First-principles data

[DFT (LDA)] CuPY (110) surface in #109, 4.1 Å thin film: WF = 3.6 eV
[MS1] PdAu in Pmma, (100) surface, 7.0 Å film: WF = 5.3 eV